Q: What does r2SCAN give for I trapped at a vacancy of Al in PtAl2 (Fm-3m) (I next to 4 Pt and 6 Al)?
A: The shortest I-Pt distance is 2.70 Å, the shortest I-Al distance is 3.09 Å and the distance of I from the nearest ideal Al site (a vacated one) is 0.00 Å.

Task: estimate the HSE06 result for a Si vacancy with 2 N in place of 2 C beside it near the interface of SiO2 on the polar faces of 4H-SiC (3.2 Å into the 4H-SiC from its (0001) silicon-face interface with SiO₂ (interface 1)) (remark: one site in one model).
Answer: net spin moment (charge state -1) 1 μB and largest Hirshfeld spin of one atom, on C (charge state -1) 0.57 μB

Task: estimate the CCSD(T)//ωB97X-D3(BJ) result for gaseous Mo(PH3) (name: (phosphine)molybdenum) (remark: not checked against measurements; a species has a lower, rearranged form).
Answer: adiabatic electron affinity (the anion is in loosely held pieces) 0.67 eV

Task: estimate the rev-vdW-DF2//r2SCAN+rVV10 result for the ligand transfer F* + AlCl(CH3)2 → Cl* + AlF(CH3)2, which hands Cl to a top In atom (originally bonded to 3 O and 3 F) on In₂O₃(111) (bixbyite, Ia-3, fluorinated surface, 3.4 F/nm²) (1.78 nm² surface cell) (remark: not checked against measurements).
Answer: reaction energy (from the separated reactants to the separated products) -0.61 eV, reaction energy (from the separated reactants to the adsorbed products, before desorption) -2.40 eV and desorption energy of the gaseous product 1.79 eV

Q: What does r2SCAN give for an O atom (bonded to 1 In and 3 Zn; 2.66 Å from the defect) at an O vacancy (charge +2; the missing O was bonded to 2 In and 1 Zn; nearest metals In at 1.7 Å, In at 2.4 Å, Zn at 2.8 Å, Ga at 3.1 Å and Zn at 3.5 Å) in amorphous multicomponent oxide with In, Ga and Zn cations in a mole ratio of 2:1:2 (remark: not checked against measurements; a learned potential made the glass; without the cell's charged background, about 0.2 eV higher per unit of positive charge; with the core hole its sign may differ)?
A: The initial-state O 1s binding-energy shift (relative to its element's mean in the defect-free film) is 0.36 eV and the initial-state O 1s binding-energy shift (relative to the same atom without the defect) is 0.44 eV.

Task: estimate the r2SCAN on HSE06 geometries result for a substitutional calcium impurity at the gallium site in GaN (charge 0, spin 1/2, about Cs symmetry, nucleus: Ga with 4 N at 1.93 to 1.96 Å, 1.96 Å from the atom with the most spin, mean of 2 alike).
Answer: quadrupole coupling eQVzz/h of ⁶⁹Ga 17.7 MHz and net spin on the atom (in its Voronoi cell) -0.008 electrons

Task: estimate the transition-state theory on HSE06-D3(BJ)//r2SCAN+rVV10 result for the reaction AsH2C(CH3)3(g) → AsHC(CH3)3* + H* (dissociative adsorption) at the two atoms of one dimer (bare Ge and bare Ge) on otherwise Cl-covered Ge(001)-2×1 (2.56 nm² cell) (remark: r2SCAN+rVV10 missed its lab check on barriers).
Answer: log10 of the rate constant of crossing the barrier in s⁻¹ (from the adsorbed state, 300 °C) 3.6, log10 of the rate constant of crossing the barrier in s⁻¹ (from the adsorbed state, 400 °C) 5.0 and log10 of the rate constant of crossing the barrier in s⁻¹ (from the adsorbed state, 500 °C) 6.0

Q: What does binary-encounter-Bethe (BEB) theory on G0W0 levels//ωB97X-D3(BJ) give for gaseous AuS (name: gold monosulfide) (remark: not checked against measurements)?
A: The total electron-impact ionization cross section at 70 eV is 10.6 Å², the total electron-impact ionization cross section at 100 eV is 10.2 Å², the total electron-impact ionization cross section at 200 eV is 8.07 Å², the total electron-impact ionization cross section at 500 eV is 4.75 Å² and the total electron-impact ionization cross section at 1000 eV is 2.89 Å².

Q: What does r2SCAN + Landauer transport give for the Mg-doped Σ7 (321)[1̄11] symmetric tilt grain boundary of fcc Rh (on Rh sites, solute coverage 3.7 atoms/nm²) (remark: this method missed its lab check on pure metals' clean boundaries; the solute changed the boundary's structure; may not be converged)?
A: The specific resistance added to the clean boundary's is 0.152 fΩ m², the specific resistance is 0.656 fΩ m², the mean electron reflection probability is 60.3 % and the Landauer conductance per area is 0.9190 ×10¹⁵ S/m².

Q: What does r2SCAN give for an oxygen interstitial in cubic O₃Y₂ (Ia3̄, No. 206) (total spin moment of 0 μB in the +2 charge state and 1 μB in the +1 charge state) (remark: one charge would lose its carrier to a band; the host itself traps this carrier about as well; this method missed its lab check)?
A: The transition level above valence band (+2/+1) is -0.40 eV and the transition level below conduction band (+2/+1) is 5.08 eV.

Q: What does r2SCAN give for a Zn atom (bonded to 4 O; 3.44 Å from the defect) at an O vacancy with one H 4.3 Å away (charge +1; as H on metal; the missing O was bonded to 2 In and 1 Ga; the metals nearest to the vacant site are Ga at 1.9 Å, In at 2.4 Å, In at 2.9 Å, Zn at 3.3 Å and Zn at 4.0 Å) in amorphous InGaZnO4 of low density (4.75 g/cm³) (remark: not checked against measurements; a learned potential made the glass; without the cell's charged background, about 0.2 eV higher per unit of positive charge; with the core hole its sign may differ)?
A: The initial-state Zn 1s binding-energy shift (relative to its element's mean in the defect-free film) is -0.15 eV and the initial-state Zn 1s binding-energy shift (relative to the same atom without the defect) is 0.58 eV.

Q: What does LAK on r2SCAN geometries give for an O atom (bonded to 3 In and 1 Zn; 3.70 Å from the defect) at an O vacancy (charge +2; the missing O was bonded to 1 In and 2 Zn; nearest metals Zn at 2.1 Å, Zn at 2.1 Å, In at 2.5 Å, In at 3.4 Å and Zn at 3.5 Å) in a-In-Zn-O (cation ratio In:Zn = 1:1) (remark: such values missed their lab check; a learned potential made the glass)?
A: The quadrupole coupling C_Q of ¹⁷O is 3.02 MHz.

Q: What does HSE06 give for the lanthanum–copper complex (La_Hf–Cuᵢ) in monoclinic HfO₂ (P2₁/c, No. 14) (energetically preferred configuration in each charge state) (remark: the supercell may bias an open shell's anisotropy; not checked against measurements)?
A: The slope of the formation energy with tensile biaxial strain in the (001) plane (charge +1, Fermi level at the valence band top) is -373 meV/% and the slope of the formation energy with tensile strain under uniaxial stress along [100] (charge +1, Fermi level at the valence band top) is -155 meV/%.

Task: estimate the r2SCAN+rVV10 result for one W adatom at the A step of Re(0001), the step with a square microfacet.
Answer: distance to the nearest Re atom (at the step's foot) 2.48 Å, Bader charge (at the step's foot) 0.26 e and magnitude of its Hirshfeld spin moment (at the step's foot) 0.00 μB

Q: What does r2SCAN give for a free-standing 1.75 nm thick (100) film of CoSi (P213) (32 atomic layers, both faces Co/Si-terminated and cut 0.87 Å above the next Co/Si layer, with 5.2 O atoms/nm² adsorbed in an ordered layer on the top face) (remark: this method missed its lab check on elements' work functions; magnetic here, unlike the bulk, perhaps spuriously)?
A: The work function (mean of the top and bottom faces) is 4.85 eV.

Task: estimate the HSE06 on r2SCAN geometries result for an O atom (bonded to 4 Zn; 3.16 Å from the defect) at an O vacancy (charge 0; the missing O was bonded to 1 In and 3 Zn; nearest metals In at 1.4 Å, Zn at 1.9 Å, Zn at 2.0 Å, Zn at 2.2 Å and Zn at 3.2 Å) in amorphous multicomponent oxide with In, Ga and Zn cations in a mole ratio of 2:1:3 (remark: such values missed their lab check; a learned potential made the glass).
Answer: quadrupole coupling C_Q of ¹⁷O 2.35 MHz

Q: What does r2SCAN give for F on O's site next to a vacancy of O in ZrSiO4 (I41/amd) (charge +3) (remark: such values missed their lab check, which had only other elements)?
A: The initial-state Zr 3d binding-energy shift from the perfect crystal (one atom 3.0 Å from the defect's centre) is 0.79 eV, the initial-state Zr 3d binding-energy shift from the perfect crystal (one atom 3.1 Å from the defect's centre) is 0.91 eV, the initial-state Zr 3d binding-energy shift from the perfect crystal (one atom 3.7 Å from the defect's centre) is 0.61 eV, the initial-state Zr 3d binding-energy shift from the perfect crystal (one atom 3.8 Å from the defect's centre) is 0.90 eV and the initial-state Zr 3d binding-energy shift from the perfect crystal (one atom 4.9 Å from the defect's centre) is 1.10 eV.

Q: What does r2SCAN give for Zn migration by the interstitial mechanism in Ta2N (P-31m)?
A: The Bader charge of Zn (in the lowest state) is -1.19 e, the magnetic moment of Zn (in the lowest state) is 0 μB, the relaxation volume (in the lowest state) is 16.9 Å³, the shortest Zn-Ta distance (in the lowest state) is 2.35 Å and the shortest Zn-N distance (in the lowest state) is 2.65 Å.

Task: estimate the HSE06 result for interstitial Si near the interface of SiO2 on Si3N4 (6.6 Å into the amorphous Si3N4 from interface 2, bonded to 4 N at charge +4, bonded to 1 H + 2 N + 1 Si at charge -2) (remark: one site in one model; the glass itself may hold the carrier; includes a wider rearrangement of the stack; its rebonding leaves an atom further out short of a bond; the defect moves or rebonds away from this site; not converged with the cell's size; this method missed its lab check; includes rebonding).
Answer: mass-weighted displacement ΔQ between the charge states (+4/+2) 10.0 amu^½ Å

Q: What does PBEsol give for the band of the O-H stretch of weakly hydrogen-bonded OH bonded to Si (the lower in wavenumber of 2 such; 2 modes per cell) at the reacting site before the step O-H* + SiMe3(NMe2) → O-SiMe3* + HNMe2 on Q³ α-cristobalite SiO₂(101) surface (4.9 SiOH nm⁻²) (cell area 1.6 nm²)?
A: The mean length of the stretching bonds is 0.985 Å.

Task: estimate the rev-vdW-DF2 result for the cleavage of H₂O* into OH* and H* on the (101̄5) face of ruthenium predosed with 1.2 chd per square nanometre (1.69 nm² cell, chd: 1,3-cyclohexadiene) (remark: not checked against measurements).
Answer: reaction energy (each species adsorbed separately) -0.83 eV

Q: What does HSE06 on r2SCAN geometries give for an O atom (bonded to 4 In; 3.46 Å from the defect) at an O vacancy (charge +2; the missing O was bonded to 3 In; nearest metals In at 2.3 Å, In at 2.5 Å, In at 2.8 Å, In at 3.2 Å and In at 3.2 Å) in a-In-Zn-O (cation ratio In:Zn = 5:1) (remark: such values missed their lab check; a learned potential made the glass)?
A: The quadrupole coupling C_Q of ¹⁷O is 1.51 MHz.

Q: What does r2SCAN give for the carbon–hydrogen complex (C_As–Hᵢ) in AlAs (charge -2, C2v symmetry, local vibrational mode: the 4th highest of 14)?
A: The harmonic wavenumber is 688 cm-1 and the harmonic wavenumber (¹³C in place of ¹²C at the defect's C) is 666 cm-1.

Q: What does harmonic transition-state theory on rev-vdW-DF2 give for the reaction Mo((CH3)3CN)2(N(CH3)2)2* → Mo((CH3)3CN)2(N(CH3)2)* + N(CH3)2* on Mo(321) precovered with 5.4 CH3 per nm² (1.67 nm² cell) (remark: this method missed its lab check on clean surfaces' barriers; the barrier may be far too high, as the path may not begin at the reactant's lowest pose; the saddle has no imaginary mode on a rigid slab; the layer rearranges into a higher form than its reference, and a lower one may exist; the search may have missed a lower arrangement of the layer; may be too fast, as any rise to the separated fragments isn't counted)?
A: The log10 of the reaction probability per collision from the gas (300 °C, if the layer doesn't block it) is -5.0.